Calculated properties

- hexagonal BaTiO3 [P63/mmc], Ag substituting for Ti (site 1 of 2), 1 in 6: vdW-DF-C09 (remark: doubtful: it includes the strain energy of another functional's geometry) substitution energy 11.35 eV
- Zr₃RuRh₂ [P4/mmm], point defect Pd_{Ru}, 1 of 4 replaced: r2SCAN substitution energy 0.39 eV
- A15 Nb₃Pt [Pm3̄n], point defect W_{Pt}, 1 of 8 replaced: r²SCAN+SOC substitution energy 1.18 eV
- TiNb₂Ru₄Al [R3̄m], point defect Hg_{Al}, 1 of 4 replaced: PET-OMAD-S (machine-learned potential) substitution energy 2.18 eV
- BaCo₂N₂ [I4/mcm], point defect B_{N}, 1 of 12 replaced: r2SCAN substitution energy 1.46 eV
- β-lead(II) oxide [Pbcm], point defect Re_{Pb}, 1 of 16 replaced: LDA (remark: doubtful: it includes the strain energy of another functional's geometry) substitution energy 3.10 eV
- stannite-type Cu₂HgSnTe₄, point defect Se_{Te}, 1 of 16 replaced: MACE-MPA-0 (machine-learned potential) substitution energy -0.16 eV
- gamma′-Cu₃Al, point defect Ag_{Cu} (site 2 of 2), 1 of 24 replaced: HSE06 substitution energy 0.48 eV
- α-cobalt [P6₃/mmc], point defect As_{Co}, 1 of 36 replaced: SOGGA (remark: doubtful: it includes the strain energy of another functional's geometry) substitution energy -0.42 eV
- Au2SnBi2 [P-1], Hg substituting for Au (7-fold site), 1 in 12: r2SCAN (remark: doubtful: it includes the strain energy of another functional's geometry) substitution energy 0.85 eV
- Hf₂Mn₃Ga [R3̄m], point defect Zr_{Hf}, 1 of 8 replaced: PBEsol substitution energy 0.06 eV
- L12 Pt₃Al, point defect Ga_{Pt}, 1 of 24 replaced: r2SCAN substitution energy -0.97 eV
- bcc tungsten, point defect Sn_{W}, 1 of 54 replaced: LDA (remark: doubtful: it includes the strain energy of another functional's geometry) substitution energy 1.23 eV
- KPrS₂ [R3̄m], point defect Bi_{Pr}, 1 of 7 replaced: PBEsol (remark: doubtful) substitution energy 4.00 eV
- Ti4Al3 [Cmmm], Zn substituting for Al, 1 in 12: PBEsol substitution energy 0.22 eV
- spinel GeCu2O4 [I41/amd], P substituting for Cu, 1 in 8: r2SCAN substitution energy 0.92 eV
- cobalt distannide [I4/mcm], point defect Pb_{Sn}, 1 of 16 replaced: r²SCAN+rVV10 substitution energy 0.59 eV
- K₂CdP₂O₇ [C2/c], point defect S_{O} (site 3 of 4), 1 of 14 replaced: HSE06 (remark: doubtful: it includes the strain energy of another functional's geometry) substitution energy 3.41 eV
- In₃Al₃As₄Sb₂ [Cm], point defect Pb_{In} (next to 2 As and 2 Sb), 1 of 9 replaced: PBEsol (remark: doubtful) substitution energy 0.99 eV
- Hg₂ZnTe₃ [I4̄m2], point defect Sb_{Te} (next to 4 Hg), 1 of 15 replaced: HSE06 substitution energy 1.35 eV
- BaMgS₂O₈ [R3̄], point defect Te_{S}, 1 of 8 replaced: PBEsol substitution energy 4.14 eV
- PtS [P42/m], Zr substituting for Pt (site 1 of 3), 1 in 16: r2SCAN substitution energy -1.68 eV
- Ti₃Ag₂ [I4/mmm], point defect Pb_{Ag}, 1 of 18 replaced: PBEsol (remark: doubtful) substitution energy 0.16 eV
- Sr₃Au₄Al₂ [C2/m], point defect Pt_{Au} (3-fold site), 1 of 12 replaced: PET-OMat-S (machine-learned potential) substitution energy -0.56 eV
- ordered Mg₀.₂₅Cd₀.₅Zn₀.₂₅O [Cm], point defect In_{Mg} (site 1 of 2), 1 of 4 replaced: rMS-RPBEl (remark: doubtful: it includes the strain energy of another functional's geometry) substitution energy 2.54 eV
- Zr4CuP [P4/mcc], B substituting for P, 1 in 4: r2SCAN substitution energy 2.17 eV
- La₃ScZn₄ [P4/mmm], point defect Zr_{Sc}, 1 of 4 replaced: r²SCAN+SOC substitution energy 0.25 eV
- Pb₇STe₆ [P1̄], point defect Na_{Pb} (site 4 of 4), 1 of 14 replaced: PBEsol substitution energy -0.43 eV
- A15 V₃Pd [Pm3̄n], point defect Mn_{Pd}, 1 of 8 replaced: PET-OMat-S (machine-learned potential) substitution energy -0.45 eV
- NaBTiO₄ [I4̄], point defect Cd_{B}, 1 of 5 replaced: PET-OMat-S (machine-learned potential) substitution energy 5.22 eV
- TaPd₂ [Immm], point defect Cr_{Pd}, 1 of 18 replaced: PET-OMat-S (machine-learned potential) substitution energy 1.89 eV
- Ag₂CdSnS₂Se₂ [Fmm2], point defect Br_{S}, 1 of 8 replaced: SevenNet-0 (machine-learned potential) substitution energy -0.51 eV